amorphous InGaZnO4 of low density (4.75 g/cm³), O atom (bonded to 1 In and 2 Ga; 3.22 Å from the defect) at an O vacancy (charge +2; the missing O was bonded to 2 In and 1 Ga; nearest metals In at 1.9 Å, In at 2.5 Å, Ga at 2.7 Å, Ga at 3.4 Å and In at 3.8 Å) by r2SCAN (remark: not checked against measurements; a learned potential made the glass; without the cell's charged background, about 0.2 eV higher per unit of positive charge; with the core hole its sign may differ) -> initial-state O 1s core-level binding energy shift relative to the O average in the defect-free film -0.06 eV, O 1s binding energy shift without final-state effects, relative to the same atom in the absence of the defect -0.01 eV